BiGaHf$_{2}$O$_{16}$Ti$_{4}$ (P2/c), (010)-oriented surface | band alignment in G0W0 (on r²SCAN's bands) | G0W0 ionization potential: 9.24 eV | EA (G0W0, most stable surface): 5.92 eV
ordered NaIn$_{0.5}$Ga$_{0.5}$Ge$_{2}$N$_{4}$ (P1), (01$\bar{2}$)-oriented surface | band alignment in G0W0 (on r²SCAN's bands) (remark: from the mean of two faces 0.8 eV apart; a learned potential puts a cut that couldn't be used 0.22 J/m² lower) | G0W0 ionization potential: 6.80 eV | electron affinity χ at the G_0W_0 level: 3.67 eV | G₀W₀ band-edge margin for HER at pH 7: 0.35 eV | G0W0 driving force for oxygen evolution at pH 7: 1.54 eV | min(HER margin, OER margin) at pH = 7 (G0W0, lowest-energy facet): 0.35 eV
KNa3Ga4Te8 (P21), (111) surface, against: water | band alignment in G0W0 (on r²SCAN's bands) (remark: from the mean of two faces 1.1 eV apart; about 0.5 eV more on a face of like energy) | G0W0 ionization potential: 6.09 eV | electron affinity χ at the G_0W_0 level: 3.29 eV | G0W0 driving force for oxygen evolution at pH 7: 0.84 eV
Cs2GeAs2 (Ibam), (010) surface | band alignment in G0W0 (on r²SCAN's bands) (remark: about 0.5 eV less on a face of like energy) | G0W0 ionization potential: 3.19 eV | EA (G0W0, most stable surface): 1.21 eV
GeLiSSe (P$\bar{1}$), (111)-oriented surface, against: water | band alignment in G0W0 (on r²SCAN's bands) | G0W0 ionization potential: 6.13 eV | electron affinity χ at the G_0W_0 level: 3.22 eV | G₀W₀ band-edge margin for HER at pH 7: 0.80 eV | G0W0 driving force for oxygen evolution at pH 7: 0.87 eV | min(HER margin, OER margin) at pH = 7 (G0W0, lowest-energy facet): 0.80 eV
BiNa$_{3}$O$_{5}$Sr (C2/m), (151)-oriented surface, against: water | band alignment in G0W0 (on r²SCAN's bands) | G0W0 ionization potential: 6.30 eV | electron affinity χ at the G_0W_0 level: 2.75 eV | G₀W₀ band-edge margin for HER at pH 7: 1.28 eV | G0W0 driving force for oxygen evolution at pH 7: 1.04 eV | min(HER margin, OER margin) at pH = 7 (G0W0, lowest-energy facet): 1.04 eV
ordered Hg$_{0.5}$Cd$_{0.5}$As$_{2}$O$_{6}$ (C2/m), (011)-oriented surface | band alignment in G0W0 (on r²SCAN's bands) (remark: about 0.3 eV less on a face of like energy) | G0W0 ionization potential: 9.22 eV | EA (G0W0, most stable surface): 5.59 eV
ordered Na$_{0.875}$Li$_{0.125}$PtAsS$_{2}$ (P1), ($\bar{2}$11)-oriented surface, against: InP | band alignment in G0W0 (on r²SCAN's bands) (remark: a learned potential puts a cut that couldn't be used 0.12 J/m² lower) | G0W0 ionization potential: 6.72 eV | electron affinity χ at the G_0W_0 level: 4.10 eV | electron injection barrier from InP at the most stable face (G0W0): 0.44 eV | G0W0 valence band offset (hole barrier) from InP at the most stable surface: 0.73 eV | limiting band-offset barrier for carriers from InP (G₀W₀): 0.44 eV
CdMg$_{11}$O$_{24}$Zn$_{12}$ (P$\bar{3}$m1), (10$\bar{1}$2)-oriented surface | band alignment in G0W0 (on r²SCAN's bands) | G0W0 ionization potential: 6.32 eV | EA (G0W0, most stable surface): 1.92 eV
F$_{7}$GaSn (P2$_{1}$), (100)-oriented surface | band alignment in G0W0 (on r²SCAN's bands) | G0W0 ionization potential: 14.26 eV | electron affinity χ at the G_0W_0 level: 6.71 eV
Al$_{2}$LiSbTe$_{2}$ (I$\bar{4}$m2), (001)-oriented surface, atoms: as cut | band alignment in G0W0 (on r²SCAN's bands) | G0W0 ionization potential: 3.60 eV | electron affinity χ at the G_0W_0 level: 1.12 eV
CaCs$_{4}$Na$_{3}$SbTe$_{3}$ (P2$_{1}$/m), (001)-oriented surface | band alignment in G0W0 (on r²SCAN's bands) | G0W0 ionization potential: 3.10 eV | EA (G0W0, most stable surface): 0.42 eV
RaTe (Fm-3m), (100) surface | band alignment in G0W0 (on r²SCAN's bands) | G0W0 ionization potential: 5.59 eV | EA (G0W0, most stable surface): 2.31 eV
ordered Cs$_{0.5}$Rb$_{0.5}$Se (P$\bar{6}$2m), (11$\bar{2}$0)-oriented surface | band alignment in G0W0 (on r²SCAN's bands) (remark: about 0.9 eV more on a face of like energy) | G0W0 ionization potential: 4.33 eV | EA (G0W0, most stable surface): 1.03 eV
RbLa2PS2 (P-3m1), (0001) surface | band alignment in G0W0 (on r²SCAN's bands) (remark: about 2.6 eV more on a face of like energy) | G0W0 ionization potential: 2.11 eV | EA (G0W0, most stable surface): 0.14 eV
As$_{2}$CsLi$_{2}$Nd (P$\bar{3}$m1), (0001)-oriented surface | band alignment in G0W0 (on r²SCAN's bands) (remark: 4f levels left out) | G0W0 ionization potential: 1.86 eV | EA (G0W0, most stable surface): 0.20 eV
3C-silicon carbide, (110)-oriented surface, atoms: as cut | band alignment in G0W0 (on r²SCAN's bands) | G0W0 ionization potential: 6.94 eV | electron affinity χ at the G_0W_0 level: 4.37 eV [experimental value: SiC (3C, F-43m): electron affinity = 4 eV; SiC (cubic, F-43m): ionisation energy = 7 eV (photoemission threshold)]
ordered Hf$_{0.25}$Ti$_{0.75}$O$_{2}$ (P$\bar{1}$), (010)-oriented surface | band alignment in G0W0 (on r²SCAN's bands) (remark: about 0.3 eV less on a face of like energy) | G0W0 ionization potential: 8.37 eV | EA (G0W0, most stable surface): 4.31 eV
Cl$_{2}$La$_{2}$O$_{7}$Ta$_{2}$ (C2/m), (100)-oriented surface | G0W0@r²SCAN, with the vacuum from r²SCAN | G0W0 ionization potential: 8.99 eV | electron affinity χ at the G_0W_0 level: 4.03 eV
ZrW$_{2}$O$_{8}$ (zirconium tungstate) (C2), (001)-oriented surface | band alignment in G0W0 (on r²SCAN's bands) | G0W0 ionization potential: 10.02 eV | EA (G0W0, most stable surface): 6.91 eV
CaHfO$_{4}$Rb$_{2}$ (P2/c), (100)-oriented surface | band alignment in G0W0 (on r²SCAN's bands) | G0W0 ionization potential: 2.72 eV | electron affinity χ at the G_0W_0 level: -3.45 eV
LiO$_{6}$SbSnZn (Pnn2), (100)-oriented surface | band alignment in G0W0 (on r²SCAN's bands) (remark: a learned potential puts a cut that couldn't be used 0.35 J/m² lower) | G0W0 ionization potential: 9.46 eV | EA (G0W0, most stable surface): 5.03 eV
S$_{2}$SbTeTl$_{3}$ (Cm), (110)-oriented surface | band alignment in G0W0 (on r²SCAN's bands) | G0W0 ionization potential: 5.07 eV | EA (G0W0, most stable surface): 3.70 eV
PbTi2O6 (Pbcn), (311) surface | band alignment in G0W0 (on r²SCAN's bands) (remark: about 0.6 eV less on a face of like energy) | G0W0 ionization potential: 8.50 eV | EA (G0W0, most stable surface): 5.21 eV